Zr3TiO (111) (Pm-3m, No. 221)
functional: r2SCAN
specific surface energy: 1.87 J m-2

low quartz (SiO2)
functional: diffusion Monte Carlo on cohesion (with LDA's fixed nodes, against r2SCAN)
DMC correction to E_coh: 0.05 eV per atom

Fe3O2(O2)3 (R-3m)
functional: HSE06
mean atomic volume: 10.8 Å3/atom

Ti2Ni (110) (I4/mmm, No. 139), spin-restricted
functional: r2SCAN
electron work function: 3.95 eV

orthorhombic SmMnO3
functional: r2SCAN
ΔEf: -3.00 eV per atom

Li8TaNb7O24 (R3, No. 146)
functional: r2SCAN
G-modulus: 70 GPa
elastic modulus (E): 176 GPa

IrSbTe (P213, No. 198)
functional: HSE06
calculated minimum direct band gap: 1.62 eV
density ρ: 11.15 g/cc
formation energy ΔEcp relative to the most competing phases: -115 meV/atom
measured: density 11.2 g/cm³ (pyrite type, 298 K, ordered, X-ray density)

ThSc2 (R-3m), (10-17) surface
functional: r2SCAN
electron work function: 3.20 eV

Zr2Mo2C3 (R-3m, No. 166)
functional: r2SCAN
mean atomic volume: 12.7 Å3/atom

KSbP2S6 (P21, No. 4)
functional: r2SCAN
density ρ: 2.69 g/cc
formation energy ΔEcp relative to the most competing phases: -25 meV/atom
atomisation energy per atom: 3.37 eV per atom

Cd3MnTe4 (Pmm2, No. 25)
functional: HSE06
calculated electronic band gap: 1.93 eV

Ti6AuIn (Pm-3, No. 200)
functional: PBEsol
calculated electronic band gap: 0.00 eV

LiAu7Al2 (114) (I4/mmm, No. 139)
functional: r2SCAN
electron work function: 4.70 eV

CaNi4O6 (Cmcm, No. 63)
functional: r2SCAN
G-modulus: 77 GPa
elastic modulus (E): 203 GPa

Li2NiSiO4 (Pmn21, No. 31)
functional: r2SCAN+U
mean atomic volume: 10.0 Å3/atom

Sr2FePdO6 (R-3, No. 148)
functional: r2SCAN
density ρ: 6.13 g/cc
formation energy ΔEcp relative to the most competing phases: 39 meV/atom
atomisation energy per atom: 4.86 eV per atom
density of states at the Fermi energy: 0.17 per eV per atom